DFT results

With optPBE-vdW, we obtain for the CuNiSrSi (11-20) surface [R3m] (film 8.1 angstroms in thickness) (remark: doubtful: it includes the strain energy of another functional's geometry) a surface energy of 1.1 J/m2.

With r2SCAN0, we obtain for the neutral point defect P_Sb (site 2 of 5) in Al3In3PSb5 [P3m1] (supercell of 36 atoms) a calculated widest gap near the Fermi level of 1.114 eV and a calculated gap between filled and empty levels of 1.114 eV.

With r2SCAN+D3(BJ), we obtain for Al3Y2Si2 [C2/m] an energy of formation of -0.6 eV/atom.

Calculations on the neutral point defect O_i in FeNaFr2Cl6 [Fm-3m] (30-site supercell, all Δμ = 0 relative to the elemental phases) with r2SCAN meta-GGA yield a defect formation energy of 2.8 eV.

Calculations on the NiCoCaSi2 (100) surface [I-4m2] (film 3.9 angstroms in thickness) with r2SCAN meta-GGA yield a mean distance to the nearest neighbour of 2.350 Å, a distance between the film's outermost nuclei of 2.284 Å and a shortest distance between two atoms of 2.226 Å.

With r2SCAN+rVV10+SOC, we obtain for the point defect Ga_Al (8-fold site) in Al3Ni4Hf [R-3m] (1 of 12 replaced) a substitution energy of 0.6 eV.

Calculations on Rh4NiZn [C2/m] with PET-OMat-S (machine-learned potential) yield a bulk modulus of 201 GPa.

Calculations on Ag8SiGe3S12 [P1] with DFT (PBEsol) yield a hole mass (harmonic mean over directions) of 1.723 m_e.

With r2SCAN meta-GGA, we obtain for the GaPtNb6 (100) surface [I4/mmm] (film 9.5 angstroms in thickness) a mean distance to the nearest neighbour of 2.725 Å, a distance between the film's outermost nuclei of 7.902 Å and a shortest distance between two atoms of 2.663 Å.

With vdW-DF-C09, we obtain for Al substituting for Ir in CuNiIrS4 [Imma] (1 in 4) (remark: doubtful: it includes the strain energy of another functional's geometry) a substitution energy of -1.9 eV.

With r2SCAN meta-GGA, we obtain for the TiSi3C4 (010) surface [Cm] (film 7.8 angstroms in thickness) an ionization energy of 5.0 eV.

Calculations on the neutral point defect V_As (site 3 of 5) in In6As5Sb [C2] (36-site supercell, all Δμ = 0 relative to the elemental phases) with SevenNet-l3i5 (machine-learned potential) yield a defect formation energy of 1.8 eV.

Calculations on Na3InCl6 [R3] with PBEsol+D3(BJ) yield a calculated widest gap near the Fermi level of 3.556 eV and a calculated gap between filled and empty levels of 3.556 eV.

With DFT (PBEsol), we obtain for Na4RbI5 [C2/m] a bulk modulus of 15 GPa.

With PET-OMAD-S (machine-learned potential), we obtain for the Ga2PAs (010) surface [P2_1/m] (film 9.8 angstroms in thickness) a surface energy of 0.8 J/m2.

With DFT (PBEsol), we obtain for Al3RhHf2 [R-3m] an energy of formation of -0.7 eV/atom.

With r2SCAN meta-GGA, we obtain for the SnHf4C2Se (11-20) surface [P-6m2] (film 6.7 angstroms in thickness) a mean distance to the nearest neighbour of 2.353 Å, a distance between the film's outermost nuclei of 5.933 Å and a shortest distance between two atoms of 2.157 Å.

Calculations on the SnPb4Se2Te3 (100) surface [I4mm] (film 6.7 angstroms in thickness) with MACE-MPA-0 (machine-learned potential) yield a surface energy of 0.3 J/m2.

With DFT (PBEsol), we obtain for the point defect H_O (next to 1 Ga and 2 Sc) in GaScO3 [C2/c] (1 of 24 replaced) (remark: doubtful: the cell isn't fully relaxed) a net spin moment of the cell of 1 μB and a largest spin moment on one atom of 0.117 μB.

With HSE12, we obtain for the K2CsCl3 (010) surface [Immm] (film 9.8 angstroms in thickness) an ionization energy of 7.1 eV.

Calculations on Ba2Ti2O5 [P4/mmm] with DFT-LDA yield a density of states within about 0.4 eV of the Fermi level of 0.380 states/eV per atom.

With DFT (PBEsol), we obtain for the neutral point defect V_B in K3BP2 [C2/c] (supercell of 24 atoms) a calculated gap between filled and empty levels of 0.080 eV.

Calculations on the neutral point defect As_Ga (site 1 of 8) in Ga4PAs3 [Cm] (supercell of 32 atoms) with r2SCAN meta-GGA yield a mean outward shift of the defect site's first shell of neighbours of 0.134 Å and a largest shift of a host atom of 0.186 Å.

Calculations on a neutral Cl vacancy in RbMnCl3 [Pm-3m] (40-atom cell) with DFT (PBEsol) yield a mean outward shift of the defect site's first shell of neighbours of 0.116 Å and a largest shift of a host atom of 0.174 Å.

With HSE06 hybrid DFT, we obtain for the neutral point defect Al_As in AlGa3As2Sb2 [Cmm2] (supercell of 32 atoms) (remark: doubtful) a net spin moment of the cell of 0.250 μB and a largest spin moment on one atom of 0.033 μB.

With r2SCAN+D3(BJ)-ATM+SOC, we obtain for the AlCuGe (110) surface [F-43m] (film 4.1 angstroms in thickness) (remark: doubtful) a work function of 4.5 eV.

With HSEsol, we obtain for the Ni8Co3Fe (10-10) surface [P-31m] (film 7.4 angstroms in thickness) (remark: doubtful: the cells may be in different spin or electronic states, so their differences needn't come from the stated change) a work function of 4.3 eV.

With r2SCAN+SOC, we obtain for Pt3Ca4 [R-3m] a volume of 24 Å³/atom.

Calculations on the In2Pd3Sb (100) surface [Cmcm] (film 12.2 angstroms in thickness) with DFT (PBEsol) yield a work function of 4.4 eV.

With HSE06 hybrid DFT, we obtain for the (100) surface of Y4SiSe3 [I4/mmm] (11.4 Å film) (remark: doubtful) a work function of 2.7 eV.

With r2SCAN+rVV10, we obtain for the (11-20) surface of NiCuF6 [R-3] (9.7 Å film) a largest spin moment on one atom of 2.075 μB.

With PET-OMAD-S (machine-learned potential), we obtain for the point defect P_Te (3-fold site) in Sn2Te3 [R-3m] (1 of 21 replaced) (remark: doubtful: it includes the strain energy of another functional's geometry) a substitution energy of 0.8 eV.